Simulation summary

## GaSn2Bi [I-42d], (001) surface
RPBE results
remark: relaxed again to a volume 10% larger than its try's
adsorption energy of H by RPBE: 0.22 eV
adsorption energy of OH by RPBE: 0.07 eV
adsorption energy of H less that of OH by RPBE: 0.15 eV

## orthorhombic YMoC2 [Pnma, no. 62]
r²SCAN+rVV10 results
formation energy: -0.39 eV/atom

## HoNbB4 [Pbam], (211) surface
DFT-r2SCAN results
remark: on (211), N next to Ho and Nb, H to B and Ho
energy of NH3's fragments side by side in r2SCAN: -2.55 eV

## NiZnGa4 [I4/mcm], (001) surface, no spin
RPBE results
remark: perhaps lowered by a distortion
surface energy: 0.66 J/m2

## tetragonal ordered Mg0.25Cd0.25Zn0.5Te [I-4, no. 82]
DD-RSH-CAM with spin-orbit coupling results
theoretical band gap: 2.45 eV

## rhombohedral Hf2AsTe2(0001) slab [R-3m, no. 166]
r²SCAN+rVV10 results
work function: 4.87 eV

## Pr3Mo2N6 [I4/mmm]
DFT-r2SCAN results
density: 7.40 g/cm³
energy above competing phases: 26 meV/atom
states at Fermi level: 0.35 per eV per atom

## A15 Mo3Pt [Pm-3n], (111) surface
r²SCAN+rVV10 results
surface energy: 3.28 J/m2

## orthorhombic LaRhGe [Pnma, no. 62]
DFT-r2SCAN results
formation energy: -0.96 eV/atom

## tetragonal CuGa3As2Te2 [P-4m2, no. 115]
the study of doping limits (r²SCAN, against HSE06's band edges) results
n-type doping limit below the conduction-band bottom: 0.25 eV
p-type doping limit above the valence-band top: -0.38 eV
higher doping limit: 0.25 eV

## tetragonal Ti2Ru [I4/mmm, no. 139]
DFT-r2SCAN results
shear modulus: 88 GPa
Young's modulus: 226 GPa

## SiAsS [P-1]
HSE06 with spin-orbit coupling results
theoretical band gap: 1.93 eV